{"formula": "Al₃PAsSb", "sg": "P3m1", "case": "-1% [112̄0] uniaxial strain", "xc": "PBE", "average Poisson strain [%]": 0.236}
{"formula": "Bi₂Sb₂Se₃Te₃", "sg": "R3m", "case": "-2% [11̄00] uniaxial strain", "xc": "PBE+D3(BJ)", "average Poisson strain [%]": 0.671}
{"formula": "HfTi₂N₃", "sg": "P3̄m1", "case": "-1% [0001] uniaxial strain", "xc": "PBEsol", "average Poisson strain [%]": 0.296}
{"formula": "Cd5S2SeTe2", "sg": "I-4m2", "case": "-1.2% uniaxial strain along [001]", "xc": "PBE", "average Poisson strain [%]": 0.476}
{"formula": "Zn₂SSe", "sg": "P3m1", "case": "+1% [0001] uniaxial strain", "xc": "PBEsol", "average Poisson strain [%]": -0.247}
{"formula": "Pb3S2Te", "sg": "I4/mmm", "case": "-0.5% uniaxial strain along [001]", "xc": "LDA", "average Poisson strain [%]": 0.040}
{"formula": "27R-SiC", "case": "+2% [11̄00] uniaxial strain", "xc": "PBEsol", "average Poisson strain [%]": -0.287}
{"formula": "ScCu2InO4", "sg": "P-3m1", "case": "+2% uniaxial strain along [1-100]", "xc": "PBE", "average Poisson strain [%]": -0.459}